WO8P2 (#62) was studied in r²SCAN, where its average Bader volume of W equals 8.9 Å^3, its average Bader volume of P equals 2.9 Å^3 and its average Bader volume of O equals 16.5 Å^3.
Within r2SCAN+rVV10, CdMg3I8 (#166) is found to have an average Bader volume of Mg of 6.5 Å^3, an average Bader volume of Cd of 18.3 Å^3 and an average Bader volume of I of 47.3 Å^3.
Within r2SCAN+U, Ni3Nd4O10 (#14) is found to have an average Bader volume of Nd of 15.9 Å^3, an average Bader volume of Ni of 7.4 Å^3 and an average Bader volume of O of 11.7 Å^3.
Within r2SCAN+rVV10, InCa3Sb3 (#62) is found to have an average Bader volume of Ca of 15.5 Å^3, an average Bader volume of In of 24.9 Å^3 and an average Bader volume of Sb of 47.4 Å^3.
Ca10(AsO4)6S (P-3) was studied in r²SCAN, where its average Bader volume of Ca equals 12.4 Å^3, its average Bader volume of As equals 7.4 Å^3, its average Bader volume of O equals 15.1 Å^3 and its average Bader volume of S equals 36.7 Å^3.
IrMo2Ta3 (#123) was studied in r²SCAN, where its average Bader volume of Ta equals 14.5 Å^3, its average Bader volume of Mo equals 17.4 Å^3 and its average Bader volume of Ir equals 20.6 Å^3.
V2ZrHfAs2 (#107) was studied in r²SCAN, where its average Bader volume of Hf equals 15.5 Å^3, its average Bader volume of Zr equals 15.1 Å^3, its average Bader volume of V equals 12.3 Å^3 and its average Bader volume of As equals 22.1 Å^3.
Within r²SCAN, GaBaGe (#194) is found to have an average Bader volume of Ba of 29.1 Å^3, an average Bader volume of Ga of 24.5 Å^3 and an average Bader volume of Ge of 30.0 Å^3.
Within r2SCAN+rVV10, CsAgYBr6 (C2) is found to have an average Bader volume of Cs of 40.2 Å^3, an average Bader volume of Ag of 18.4 Å^3, an average Bader volume of Y of 14.9 Å^3 and an average Bader volume of Br of 40.4 Å^3.
yttrium oxyfluoride (YOF) (#70) was studied in r²SCAN, where its average Bader volume of Y equals 12.6 Å^3, its average Bader volume of O equals 15.1 Å^3 and its average Bader volume of F equals 15.5 Å^3.
Within r2SCAN+rVV10, sodium tricyanomelaminate trihydrate (C6H6N9Na3O3) (#190) is found to have an average Bader volume of Na of 8.5 Å^3, an average Bader volume of C of 5.8 Å^3, an average Bader volume of O of 19.2 Å^3, an average Bader volume of N of 16.9 Å^3 and an average Bader volume of H of 2.1 Å^3.
Within r²SCAN, PbHfS3 (Pnma) is found to have an average Bader volume of Pb of 25.5 Å^3, an average Bader volume of Hf of 12.3 Å^3 and an average Bader volume of S of 27.9 Å^3.
Within r²SCAN, PbCrIO6 (P312) is found to have an average Bader volume of Pb of 22.0 Å^3, an average Bader volume of Cr of 7.8 Å^3, an average Bader volume of I of 8.8 Å^3 and an average Bader volume of O of 14.4 Å^3.
Within r2SCAN+rVV10, Fr4As2S5 (#8) is found to have an average Bader volume of Fr of 43.3 Å^3, an average Bader volume of As of 26.7 Å^3 and an average Bader volume of S of 35.6 Å^3.
Within r2SCAN+rVV10, PdBiCl6 (#12) is found to have an average Bader volume of Bi of 21.4 Å^3, an average Bader volume of Pd of 13.9 Å^3 and an average Bader volume of Cl of 30.4 Å^3.
Within r2SCAN+rVV10, YKP2Se6 (#19) is found to have an average Bader volume of K of 23.5 Å^3, an average Bader volume of Y of 15.5 Å^3, an average Bader volume of P of 14.9 Å^3 and an average Bader volume of Se of 33.2 Å^3.